Task: estimate the r²SCAN result for Zr3Ti3Ir2 in R32.
Answer: density of states N(E) averaged over approximately E_F ± 0.2 eV 1.157 states/eV per atom